With BLYP, we obtain for a (110)-oriented tetragonal IrNiCuAl₃ surface (No. 99) (4.2 Å thick) a work function of 4.24 eV. With GGA-PBEsol, we obtain for a (101̄1)-oriented 3R-CaSi₂ surface (No. 166) (12.9 Å thick) a work function of 3.97 eV. Calculations on a (110)-oriented L10 NiCu surface (10.5 Å thick) with DFT-LDA yield a work function of 5.24 eV. Calculations on a sheet of PdTaNbS6 (Cm) (2 layers) with DFT-LDA yield a work function of 5.78 eV. With PW91, we obtain for a (101̄0)-oriented hcp Ru surface (11.8 Å thick) a work function of 4.94 eV. When it is measured, the work function is 4.6 eV (single crystal, (10-10) face, recommended from several methods). Calculations on a (100)-oriented orthorhombic NiCuAl surface (No. 44) (9.7 Å thick) with GGA-PBEsol yield a work function of 4.50 eV. With GGA-PBE, we obtain for an atomically thin sheet of monoclinic Ta₂PdS₆ (No. 12) (1-layer-thick film) a work function of 5.60 eV. With GGA-PBEsol, we obtain for the (001) surface of W2MoSi6 (C222) (6.6 Å film) a work function of 4.36 eV. Calculations on the (110) surface of NiRu (P4/mmm) (10.9 Å film) with r2SCAN+rVV10 yield a work function of 4.97 eV. With GGA-PBEsol, we obtain for a thin (111)-oriented layer of LiZn (approximately 14 Å thick, with Cu on the outermost Li sites) a work function of 4.39 eV. With GGA-PBEsol, we obtain for the (100) surface of TiRuO4 (P-421m) (9.3 Å film) a work function of 6.36 eV. Calculations on an atomically thin sheet of rhombohedral ScSbSeTe₂ (No. 160) (3-layer-thick film) with vdW-DF-C09 (remark: doubtful) yield a work function of 3.30 eV. Calculations on a thin (001)-oriented layer of LaC₂ (~13 Å thick) with GGA-PBE yield a work function of 3.95 eV. Calculations on the (0001) surface of beta-MoSi2 (P6222) (6.6 Å film) with revPBE yield a work function of 4.03 eV. As measured, MoSi2 (I4/mmm) has a work function of 4.73 eV. With DFT-LDA, we obtain for a thin (110)-oriented layer of MgPd (~9 Å thick) a work function of 4.32 eV. With GGA-PBE, we obtain for the (11-20) surface of Mn2STe (R3m) (8.3 Å film) a work function of 4.64 eV. With PBE+D4, we obtain for the (0001) surface of rhombohedral Sb (R-3m) (18.4 Å film) a work function of 4.25 eV. In experiments on Sb (rhombohedral, R-3m), the work function is 4.6 eV. With AM05, we obtain for a (0001)-oriented hexagonal CrSi₂ surface (10.5 Å thick) (remark: doubtful) a work function of 4.20 eV. In the lab, CrSi2 (P6222) shows a work function of 3.7 eV. Calculations on a (110)-oriented B2 FeAl surface (6.1 Å thick) with optB86b-vdW yield a work function of 4.87 eV. With RPBE, we obtain for the (001) surface of WMo2Si6 (C222) (6.6 Å film) a work function of 4.32 eV. With GGA-PBEsol, we obtain for a (112̄0)-oriented rhombohedral CuCrS₂ surface (No. 160) (6.9 Å thick) a work function of 4.89 eV. Calculations on a (110)-oriented tetragonal IrCu surface (No. 123) (15.0 Å thick) with r2SCAN meta-GGA yield a work function of 5.20 eV. With r2SCAN meta-GGA, we obtain for a (112̄0)-oriented rhombohedral TiTaSi₂ surface (No. 166) (5.4 Å thick) a work function of 4.51 eV. With rev-vdW-DF2, we obtain for a sheet of HfSTe (P3m1) (4 layers) (remark: doubtful) a work function of 4.24 eV. Calculations on the (11-20) surface of Pb3SeTe2 (P-3m1) (6.8 Å film) with GGA-PBE yield a work function of 4.40 eV. With r2SCAN meta-GGA, we obtain for a (111)-oriented cubic CuAu₃ surface (No. 221) (6.9 Å thick) a work function of 5.17 eV. With GGA-PBE, we obtain for a (100)-oriented orthorhombic TiNbO₄ surface (No. 65) (6.6 Å thick) a work function of 4.72 eV. With GGA-PBE, we obtain for a (001)-oriented orthorhombic Ta₂VC₃ surface (No. 71) (4.7 Å thick) a work function of 4.21 eV. With GGA-PBE, we obtain for the (110) surface of beta-LiAl (Fd-3m) (9.0 Å film) a work function of 4.08 eV. Calculations on a (101̄0)-oriented hcp Pb surface (No. 194) (12.0 Å thick) with DFT-LDA yield a work function of 3.80 eV. In experiments on Pb (Fm-3m), the work function is 3.94 eV (contact potential). Calculations on a (101)-oriented phi-AgIn₂ surface (11.1 Å thick) with PW91 yield a work function of 4.02 eV. Calculations on a thin (0001)-oriented layer of La (approximately 9 Å thick, with Sc on the outermost La sites) with GGA-PBE yield a work function of 3.28 eV.